Computed values

compound & case & method & remark & binding energy of occupied level 31 (counted from the highest, with levels of like energy grouped) [eV] \\
\hline
gaseous MoO2H(iPr-amd) & name: (N,N'-diisopropylacetamidinato)hydridodioxomolybdenum & G0W0@ωB97X-D3(BJ)//ωB97X-D3(BJ) & not checked against measurements & 30.0 \\